DFT results

Compound & Case & Functional & Remark & Result \\
\hline
non-crystalline In-Zn oxide of metal composition In:Zn = 5:1 & O atom (bonded to 4 In; 3.71 Å from the defect) at interstitial H (charge -1; as H on metal; nearest metals In at 1.8 Å, In at 2.3 Å, In at 2.4 Å, In at 3.6 Å and In at 3.7 Å) & HSE06 on r2SCAN geometries & such values missed their lab check; a learned potential made the glass; usually not the lowest form at this charge; includes a lasting rearrangement of the glass & ¹⁷O C_Q 2.54 MHz \\
non-crystalline Ga-Zn oxide of metal composition Ga:Zn = 2:1 & O atom (bonded to 3 Ga at 1.83 to 2.03 Å), defect-free, quenched sample 4 & LAK on r2SCAN geometries & such values missed their lab check; a learned potential made the glass; the sign means little, as η is near 1 & ¹⁷O C_Q 4.86 MHz \\
non-crystalline In-Zn oxide of metal composition In:Zn = 1:3 & O atom (bonded to 1 In and 3 Zn; to 1 In and 2 Zn without the defect; 3.13 Å from the defect) at an O vacancy with one H 3.7 Å away (charge -1; as H on metal; the missing O was bonded to 4 Zn; the metals nearest to the vacant site are Zn at 1.3 Å, Zn at 1.7 Å, Zn at 1.7 Å, Zn at 2.8 Å and In at 3.3 Å) & r2SCAN & such values missed their lab check; a learned potential made the glass; it may ionize in a larger cell; metals trap two of the electrons, and in HSE06 such forms are almost never as stable as charge +1; includes a lasting rearrangement of the glass & ¹⁷O C_Q 2.17 MHz; electric field gradient asymmetry parameter 0.67 \\
non-crystalline In-Ga oxide of metal composition In:Ga = 1:5 & O atom (bonded to 1 In and 2 Ga; 3.11 Å from the defect) at interstitial H (charge -1; as a hydroxyl; nearest metals Ga at 2.6 Å, In at 2.7 Å, Ga at 2.8 Å, Ga at 3.1 Å and Ga at 3.2 Å) & HSE06 on r2SCAN geometries & such values missed their lab check; a learned potential made the glass; metals trap two of the electrons, and in HSE06 such forms are almost never as stable as charge +1; includes a lasting rearrangement of the glass & ¹⁷O C_Q 4.39 MHz \\